formula, case, theory, remark, stable charge with the Fermi level at the VBM of 4H-SiC [e], stable charge with the Fermi level at the CBM of 4H-SiC [e]
Al on Si's site near the interface of SiO2 on the polar faces of 4H-SiC, "3.2 Å into the 4H-SiC from interface 1, the Si face, (0001), of 4H-SiC against SiO2", HISS, one site in one model; shallow levels aren't counted, 0.00, -1